Simulation summary

| Formula | Symmetry | Functional | r2SCAN gap with SOC [eV] |
|---|---|---|---|
| C17H38N4O3 | P1 | r²SCAN+SOC | 4.81 |